First-principles data

We ran a calculation of effective masses (r²SCAN on HSE06's structure, without spin-orbit coupling) on Ta₃Bi₄Sr₈SbO₂₄ (P1̄) and found that its minimum eigenvalue of the hole effective-mass tensor is 0.83 m_0, its maximum eigenvalue of the hole effective-mass tensor is 2.79 m_0, its vertical energy spacing from the valence band edge to the next band below is 0.03 eV, its minimum CB to CB+1 separation ΔE_min around the CBM is 0.64 eV, its smallest separation ΔE_min to the next band for near-edge hole states is 0.00 eV and its energy separation between the CBM and the opposite-spin conduction band edge is 0.00 eV.
When Ga₂Mg (P6₃/mmc) is calculated with DFT (r2SCAN), the solar absorptance α_s (flat surface) is 35 %, the −ε′/ε″ (633 nm) is 0.00, the reflectivity R(λ = 633 nm) is 72 % and the light transmittance τ_v of a layer of thickness 10 nm under daylight illumination is 5 %.
When W₇Ba₅Rb₄O₂₈ (P4̄) is calculated with DFT (r2SCAN), the total magnetic moment per atom is 0.00 μ_B/atom.
We ran DFT-PBEsol on HfRh6Si4 (P-6m2) and found that its λ⟨ω²⟩ is 155 meV² and its ω_log is 16.6 meV.
We ran r²SCAN+rVV10 on PbGaBaH (P3m1) and found that its V/N is 24.6 Å³/atom.
We ran r²SCAN+rVV10 on Sc₃S₄ (Pm3̄m) and found that its calculated E_g is 0.00 eV.
When 1T-stannic selenide (P3̄m1) is calculated with hybrid DFT (HSE06), the calculated E_g is 1.30 eV. As measured, it has a band gap of 1.0 eV.
We ran DFT (r2SCAN) on TlSeH (P2₁/m) and found that its formation energy from the elements is -0.24 eV per atom.
When SnZnSrSe₄ (Ama2) is calculated with r²SCAN+rVV10, the theoretical density is 5.03 g/cm3, the formation energy with respect to competing phases is 14 meV per atom and the cohesive energy per atom is 3.65 eV per atom. As measured, SnZnSrSe4 (orthorhombic) has a density of 5.009 g/cm³ (X-ray density).
We ran r²SCAN, quasi-harmonic to first order on Co₄LaB₄ (P4₂/n) and found that its mean linear thermal expansion coefficient at room temperature from r2SCAN is 7.3 ppm/°C, its r²SCAN mean coefficient of linear thermal expansion (CLTE) between 300 and 1000 K is 8.8 ppm/°C, its average Grüneisen parameter at room temperature (r2SCAN) is 1.49 and its α_V B_T (300 K, r²SCAN) is 4.56 MPa/K.
We ran a calculation of masses (PBEsol's bands fitted to HSE06's, with spin-orbit coupling) on ZnBaGeSe₄ (I222) (carriers: electrons) and found that its smallest HSE06 direct gap between the first and second conduction bands near the band edge is 2.15 eV.
We ran r²SCAN+rVV10 on LaPbKCl₆ (P6̄) (remark: without LO-TO splitting) and found that its highest-frequency Γ mode without LO–TO splitting is 253 1/cm.
We ran r²SCAN, averaged at 300 K on scheelite-type lead tungsten oxide (I4₁/a) and found that its average effective mass of holes is 1.66 m_0.
When P4O6S4 (R3c) is calculated with hybrid DFT (HSE06), the calculated E_g is 5.55 eV.
When Ba3Hg4Te (R-3m) is calculated with phonons alone in PBEsol, at 300 K, the electronic mean free path ℓ at room temperature is 2.5 nm.
When CuAl2-type NiZr₂ is calculated with DFT-PBEsol, the resistivity ρ at 300 K is 68.4 μΩ cm.
When PtLi₂P₂ (P4/mbm) is calculated with DFT (r2SCAN), the total magnetic moment per atom is 0.00 μ_B/atom.
When ZrSc (Pmmn) is calculated with DFT (r2SCAN), the B_0 is 75 GPa, the elastic shear modulus is 38 GPa and the elastic modulus (E) is 98 GPa.
We ran DFT (r2SCAN) on Ba8SrTe3O18 (P21/c) and found that its formation energy from the elements is -2.51 eV per atom.
We ran DFT-PBEsol on Li3PtSi (R3m) and found that its formation energy from the elements is -0.61 eV per atom.
When CaCs₃F₅ (Immm) is calculated with DFT (r2SCAN), the V/N is 23.0 Å³/atom.
When RbHfF5 (P212121) is calculated with DFT (r2SCAN), the calculated smallest direct gap is 8.17 eV.
We ran phonons alone in PBEsol, at 300 K on IrNiBa₂Br (P6̄m2) and found that its electronic mean free path ℓ at room temperature is 10.9 nm.
When NaAlSnS4 (I-4) is calculated with r²SCAN, averaged at 300 K, the average effective mass of holes is 1.31 m_0.
We ran r²SCAN+U on WLi₄O₅ (Cm) and found that its total magnetic moment per atom is 0.00 μ_B/atom.
When LaCo6Ni6B6 (R-3m) is calculated with DFT (r2SCAN), the formation energy from the elements is -0.32 eV per atom.
When MoAsTeSe (P3̄m1) is calculated with r²SCAN+D4, the electron effective mass is 0.96 m_0.
We ran a symmetry test for piezoelectricity on Na₃SbAs₂F₁₈ (P3̄) and found that its abs(d_33) is 0.0 pC/N, its maximum thickness-extensional electromechanical coupling k_t² is 0.0 %, its maximum longitudinal piezoelectric strain coefficient is 0.0 pC/N, its piezoelectric coefficient e_33 along the direction of its maximum is 0.00 C/m², its maximum e31,f is 0.00 C/m² and its maximum longitudinal piezoelectric voltage coefficient is 0 mV m/N.
We ran r²SCAN+rVV10 on Y₂CI₂ (P3̄m1) and found that its total magnetic moment per atom is 0.00 μ_B/atom.
We ran DFT (r2SCAN) on orthorhombic samarium orthochromite and found that its electron effective mass is 1.15 m_0.
When SnInTe₂ (R3̄m) is calculated with r²SCAN+rVV10, the V/N is 30.6 Å³/atom.
We ran DFT (r2SCAN) on WCoB (Pnma) and found that its theoretical density is 13.92 g/cm3, its formation energy with respect to competing phases is -16 meV per atom, its cohesive energy per atom is 6.67 eV per atom and its DOS at E_F is 0.20 per eV per atom. When it is measured, the density is 13.69 g/cm³.